wurtzite aluminum nitride (space group P6_3mc), Ga_Al–Zr_Al center, charge 0, spin 1/2, about Cs symmetry, nucleus: Al with 4 N at 1.87 to 1.93 Å, 2.93 Å from the atom with the most spin, mean of 2 alike / HSE06 (remark: the isotropic part lacks core polarization) / principal ²⁷Al hyperfine coupling of smallest magnitude: 3.14 MHz / intermediate-magnitude principal value of the ²⁷Al hyperfine tensor: 4.52 MHz / largest-magnitude principal value of the ²⁷Al hyperfine tensor: 5.56 MHz
α-alumina, Hf_Al–H_i center, charge -1, spin 1/2, about C1 symmetry, nucleus: Al with 6 O at 1.83 to 2.00 Å, 2.89 Å from the atom with the most spin / HSE06 (remark: the isotropic part lacks core polarization) / principal ²⁷Al hyperfine coupling of smallest magnitude: 16.7 MHz / intermediate-magnitude principal value of the ²⁷Al hyperfine tensor: 17.4 MHz / largest-magnitude principal value of the ²⁷Al hyperfine tensor: 18.5 MHz